DFT results

| crystal | space group | case | method | remark | result | expt. |
|---|---|---|---|---|---|---|
| layered hexagonal Al0.75Sc0.25N (layers constrained to be planar) doped with 18.8% Mg on the cation sublattice and charge-compensated by 6.25% vacancies on the N sublattice | - | no applied stress, one SQS realization with cell contents Al27Sc12Mg9N45 | DFT (r2SCAN) | not checked against measurements | E − Ewz -3.9 meV per formula unit | - |
| ligand exchange reaction [In(H2O)6]³⁺ + C3H3N2⁻ → [In(C3H4N2)(OH)(H2O)4]²⁺ + H2O in water | - | ligand, in any protonation state: imidazole | r²SCAN-D4/SMD//B3LYP-D4 with 12 explicit outer waters | the same calculation in ωB97M-V/SMD missed its lab check; the method's mean absolute error on like measurements is 1.9 log units | log10 of the association constant at 25 °C 15.8 | - |
| pseudomorphic Ag film on the bare ZrN(100) surface | - | - | DFT (PBEsol) | the same calculation in r2SCAN+rVV10 missed its lab check on wetting | differential formation energy per atom of monolayer 1, unstrained bulk metal reference (wetting if negative) 0.72 eV; incremental formation energy per atom of layer 2 vs. unstrained bulk metal -0.12 eV; incremental formation energy per atom of layer 3 vs. unstrained bulk metal -0.02 eV; surface energy change Δγ at 1 ML, with the film metal referenced to its bulk 1.11 J/m^2; energy released per atom on forming the first monolayer from free gas-phase atoms (positive if exothermic) 2.36 eV | - |
| free-standing (110) film of 8 cation layers cut from zinc blende (F-43m) AlN | - | pristine surface, indexed using lattice parameters 4.4, 4.4 and 4.4 Å | one-shot HSE06 on r²SCAN+rVV10 orbitals and geometries | not checked against measurements | surface energy (mean of both faces) 2.46 J/m^2; E − E_bulk(wurtzite, P63mc) 568.2 meV per cation; energy of the crystal that it was cut from relative to the bulk wurtzite (P63mc) phase 51.4 meV per cation | - |
| oxygen vacancy (V_O) close to the interface between amorphous Al2O3 and amorphous InGaZnO4 | - | depth in a-Al2O3 = 0.6 Å, relative to interface 1 | TASK | one site in one model; one charge is only metastable; a lower structure may be missing; the same calculation in HSE06 missed its lab check | (+2/0) charge transition level above the VBM of amorphous InGaZnO4 3.71 eV | - |
| low-density amorphous InGaZnO4 (4.75 g/cm³) | - | O atom (bonded to 2 Ga and 1 Zn; 2.55 Å from the defect) at an O vacancy holding two H (charge 0; as two H on metals; the missing O was bonded to 2 In, 1 Ga and 1 Zn; nearest metals In at 2.0 Å, Ga at 2.3 Å, In at 2.5 Å, Zn at 2.5 Å and Zn at 3.4 Å) | DFT (r2SCAN) | not checked against measurements; a learned potential made the glass; with the core hole its sign may differ | initial-state chemical shift of the O 1s binding energy from its mean in the defect-free film 0.22 eV; defect-induced initial-state shift in the O 1s binding energy of the same atom 0.09 eV | - |
| substrate-free ultrathin film of anatase-type TiO2 (parent space group I41/amd, (112) orientation, 6 cation layers) | - | under +2% biaxial strain, clean surfaces | HSE06 on r²SCAN+rVV10 geometries | this method missed its lab check; the k-mesh can miss a band edge | bulk-referenced ionization potential (average of the two surfaces) 8.91 eV | - |
| reaction RhH(PF3)4(g) + SiHCl3(g) + 1/2 H2(g) → RhSi(s) + 4 PF3(g) + 3 HCl(g) | - | - | RPBE//rev-vdW-DF2 | this method missed its lab check, putting depositions too far uphill | electronic reaction energy ΔEr 2.10 eV; ΔG_rxn (200 °C, each gas at 1 bar) -1.37 eV; ΔG_rxn (300 °C, each gas at 1 bar) -2.04 eV; ΔG_rxn (400 °C, each gas at 1 bar) -2.69 eV | - |
| clean Cu(111) surface | - | HfCl4 adsorbed on a full inhibitor layer of butyl(dimethylamino)dimethylsilane (bound by SiMe2(nBu)(NMe2) → SiC8H20N* + ½ H2; 1.3 per nm²), less one molecule per cell,, 1.48 nm² supercell | r²SCAN+rVV10 | - | minimum Cl(molecule)–Cu(surface) distance 2.46 Å; minimum Hf(molecule)–Cu(surface) distance 2.60 Å; height of the precursor's Hf relative to the undisturbed layer's topmost non-H atom -2.3 Å; net QTAIM (Bader) charge of the adsorbed species -0.31 e | - |
| t-ZrO2 (P42/nmc) | - | film constrained in plane to the (001) net of the polar phase, biaxially strained by -2%, in its own energetically favored orientation | DFT (r2SCAN) | not checked against measurements | calculated E_gap 4.58 eV | - |
| gas-phase reaction Al(CH3CH(CH2)CH3)2(N(CH3)2) → Al(CH3CH(CH2)CH3)2 + N(CH3)2 | - | - | a collision-limit estimate on ωB97M(2)//PBE0-D3(BJ) with Lindemann falloff | not checked against measurements | common logarithm of an upper bound to k in s⁻¹ at 300 °C, N2 bath gas at 100 Pa -16.9 | - |
| formation of CH3* and SiCl* from SiClCH3* on (021)-oriented C49-TiSi2 with silicon termination (axis convention a < c < b) | - | - | rev-vdW-DF2 | - | C-Si bond length in the transition state (breaking bond) 2.20 Å; abs(ν_imag) at the TS, rigid slab 246 cm⁻¹; net adsorbate charge at the transition state from Bader analysis -0.48 e; zero-point energy contribution to the forward activation barrier -0.04 eV | - |
| bilayer of a-HfO2 on top of a-In3GaZn2O8 | - | Zn atom (bonded to 4 O at 1.94 to 2.04 Å; 2.3 Å into the amorphous In3GaZn2O8 from the interface) in a stack | PBEsol ΔSCF on HSE06 geometries | atoms' shifts narrowly missed their lab check; one small model of the interface | Zn 2p XPS peak shift towards higher binding energy from the average position inside the amorphous In3GaZn2O8 0.16 eV; Zn 2p binding energy shift without final-state screening, measured from the average line inside the amorphous In3GaZn2O8 0.25 eV; electronic relaxation contribution to the Zn 2p BE shift from the average over interior zinc atoms of the amorphous In3GaZn2O8 -0.09 eV | - |
| RuAl | Pm-3m, #221 | slip on (110) with slip vector [001] | PBEsol on r²SCAN geometries | not checked against measurements; the true top may lie between two points | unstable stacking fault energy γ_usf with in-plane relaxation also allowed 1036 mJ/m² | - |
| 4H-SiC (P63mc) with As on 1.56% of the C sites (7.6×10²⁰ cm⁻³) | - | periodic array of neutral dopants, site beside 4 Si (hexagonal), at the undoped r2SCAN lattice, site symmetry 3m, no spin-orbit coupling | LAK on r²SCAN geometries | the same calculation in HSE06 missed its lab check; another form is close in energy, and other methods may prefer it | conductivity effective mass along c (pristine host, rigid-band model, same electron density) 0.566 m_e; optical effective mass normal to c of the undoped host at the same electron density in the rigid-band approximation 0.388 m_e | - |
| second transition state in the aqueous cleavage of the Si-O bond of Si(NH2)3-OSiH3 (a cluster model of silicon oxynitride) by H3PO4 | - | 3 further explicit waters, etchant at 1 mol/L, associative path; at this point: 2 H transfers | B3LYP-D4/C-PCM | - | interatomic distance r(Si-O) for the bond to the departing group 1.883 Å; imaginary frequency magnitude 411 cm⁻¹ | - |
| Nb-doped 2H-WSe2 (P63/mmc) with 2% of W sites substituted (3.2×10²⁰ cm⁻³) | - | bulk layered material, ordered neutral dopants, lattice constants fixed at pristine r2SCAN+rVV10 values, SOC neglected | TASK on r²SCAN+rVV10 geometries | not checked against measurements | ΔE_VBM (doped minus undoped, host cores aligned) 0.046 eV; spectral weight retained by the valence band edge 97 %; Nb-projected weight of the valence-band edge 2.9 %; ΔEC on doping (host-core aligned) 0.016 eV; retained spectral weight at the conduction band minimum (CBM) 99 %; Nb contribution to the conduction band minimum 0.5 % | - |
| OH-terminated α-cristobalite SiO2(101) with 4.9 single Si-OH groups per nm² | - | band of the Si-O stretch of OH bonded to Si (mixed with the bend of OH bonded to Si; motion of the slab's own bonds; 4 modes per cell) at the reacting site before the step O-H* + Ru(EtCp)(dmpd) → O-Ru(EtCp)* + Hdmpd (dmpd = 2,4-dimethylpentadienyl), cell area 1.6 nm² | r²SCAN+rVV10 | such values missed their lab check in r2SCAN+rVV10 | harmonic vibrational frequency (intensity-weighted average) 915 cm⁻¹; harmonic wavenumber after deuteration (H → D) 868 cm⁻¹ | - |
| NbPtGe | Pnma, #62 | crystal structure from r2SCAN, cell edges b, a, c in order of increasing length | HSE06 + Boltzmann transport with a constant mean free path | the same calculation in r2SCAN missed its lab check | apparent Hall density at T = 295 K based on the magnitude of the average RH 1.39 ×10²² cm⁻³; μH/λ at 295 K (mean free path λ in nm) 2.10 cm2/V·s | - |
| gas-phase dissociation PGMEA⁺ (rearranged) → CH3CHOC(O)CH3 + CH2OMe⁺ | - | parent molecule: 1-methoxy-2-propyl acetate | ωB97M-V//ωB97X-D3(BJ) | not checked against measurements | fragmentation energy at 0 K 2.20 eV | - |
| clean Ru(0001) surface | - | reaction SiMe3(NHSiMe3) → C6H18NSi2* + H* (by C-H scission; SiMe3(NHSiMe3) = hexamethyldisilazane), 1.01 nm² supercell | RPBE//r²SCAN+rVV10 | r2SCAN+rVV10 missed its lab check on barriers | activation barrier from the adsorbed state 1.24 eV; apparent barrier (transition state vs. separated reactants) 2.06 eV | - |
| gas-phase reaction [V(OMe)4]2 → 2 V(OMe)4 | - | - | PBE0-D3(BJ) | not checked against measurements; a ground state's spin is unsure | ΔH_diss(298 K) 96.6 kJ/mol; ΔrS(298 K, 1 bar) 245 J/(mol K) | - |
| rutile GeO2 | P4_2/mnm, #136 | Al replacing Ge, charge 0, spin 1/2, about Cs symmetry, nucleus: Al with 6 O at 1.83 to 1.97 Å, part of the defect, 1.97 Å from the atom with the most spin | r²SCAN on HSE06 geometries | the isotropic part lacks core polarization | isotropic hyperfine parameter a for ²⁷Al -12.0 MHz; axial hyperfine coupling constant b of ²⁷Al with A∥ = a + 2b 0.41 MHz | - |
| wurtzite GaN | P63mc | Sb on Ga's site, neutral, 1e20 defects/cm³ | HSE06 (partly with r²SCAN force constants) + T-matrix and Boltzmann transport | the same calculation in r2SCAN missed its lab check | average phonon-defect relaxation rate 1/τ at 1 THz, mass mismatch only 0.026 ns⁻¹; average phonon-defect relaxation rate 1/τ at 1.5 THz, mass mismatch only 0.15 ns⁻¹; average phonon-defect relaxation rate 1/τ at 2 THz, mass mismatch only 0.55 ns⁻¹; average phonon-defect relaxation rate 1/τ at 3 THz, mass mismatch only 5.2 ns⁻¹; average phonon-defect relaxation rate 1/τ at 4 THz, mass mismatch only 43 ns⁻¹; average phonon-defect relaxation rate 1/τ at 6 THz, mass mismatch only 23 ns⁻¹ | - |
| reaction CF3CH2OCF2CHF2(g) + e⁻ → CHF2CF2OCHCF3⁻(g) + H(g) | - | parent molecule: 1,1,2,2-tetrafluoroethyl 2,2,2-trifluoroethyl ether | ωB97M-V//ωB97X-D3(BJ) | not checked against measurements | thermochemical reaction threshold ΔE(0 K) 2.04 eV | - |
| the gas-phase reaction BH2(NHtBu) → BH + tBuNH2 | - | - | ωB97M(2)//PBE0-D3(BJ) | not checked against measurements; the saddle lies below the separated products; the program warned about an electronic state | enthalpy of activation, ΔH‡, at T = 298 K for one step 440.5 kJ/mol | - |
| W2N | I4_1/amd, #141 | - | RPBE on r²SCAN geometries | - | formation enthalpy 0.06 eV atom⁻¹ | W2N (Fm-3m): formation enthalpy -17 kcal/mol (298 K) |
| the aqueous reaction Si(OH)3(NHCH3) + H3PO4 → CH3(NH2) + Si(OH)3(OP(O)(OH)2) | - | undissociated molecules at 1 mol/L in pure water, no explicit solvent | LC-ωPBE-D3(BJ)/SMD//B3LYP-D4 | checked against only a few measurements | G(products) − G(reactants) at 25 °C -42.0 kJ/mol | - |
| CH3CHCHC(CH3)O adsorbed on the Co/Si-terminated CoSi(100) surface | - | - | rev-vdW-DF2 | - | shortest adsorbate-to-substrate C–Co bond distance 2.05 Å; shortest adsorbate-to-substrate O–Si bond distance 1.79 Å; maximum C-C bond length within the adsorbate 1.51 Å; d_C–O of the adsorbed species 1.33 Å | - |
| an isolated pair of neutral Sb and Lu atoms | - | lowest electronic state found | scalar-relativistic r²SCAN | - | energy of the HOMO with the atoms 1.5 Å apart -4.43 eV; energy of the HOMO with the atoms 1.6 Å apart -4.45 eV; energy of the HOMO with the atoms 1.8 Å apart -4.55 eV; energy of the HOMO with the atoms 2 Å apart -4.73 eV; energy of the HOMO with the atoms 2.2 Å apart -4.82 eV; energy of the HOMO with the atoms 2.4 Å apart -4.46 eV | - |
| a free-standing (-201) film of 6 cation layers cut from β (C2/m) Ga2O3 | - | indexed on a 12.2 × 3.0 × 5.8 Å cell, 2×1 cell, with 2 HF taken up on each face per 45 Å² cell | r²SCAN+rVV10 | not checked against measurements | cation Bader charge averaged over cation layer 1 on both sides (layer 1 = outermost) 1.99 e; cation Bader charge averaged over cation layer 2 on both sides (layer 1 = outermost) 1.96 e; cation Bader charge averaged over cation layer 3 on both sides (layer 1 = outermost) 1.95 e | - |
| gas-phase reaction Al(CH3CH2CH2CH2)(CH3)2 → Al(C2H4)(CH3)2 + C2H5 | - | - | a collision-limit estimate on CCSD(T)//PBE0-D3(BJ) with Lindemann falloff | not checked against measurements | common logarithm of an upper bound to k in s⁻¹ at 300 °C, N2 bath gas at 100 Pa -8.4 | - |